When an O atom (bonded to 1 In, 1 Ga and 1 Zn; 2.73 Å from the defect) at an O vacancy (charge 0; the missing O was bonded to 1 In, 1 Ga and 2 Zn; nearest metals Ga at 1.5 Å, Zn at 1.5 Å, In at 2.2 Å, Zn at 2.5 Å and Zn at 3.6 Å) in InGaZnO4 (amorphous, quench rate = 3 K/ps) is calculated with r2SCAN meta-GGA (remark: not checked against measurements; a learned potential made the glass; with the core hole its sign may differ), the O 1s BE shift (initial state only) vs. mean O BE of the defect-free film is -0.09 eV and the O 1s binding energy shift in the initial-state approximation, relative to the same atom without the defect is 0.12 eV.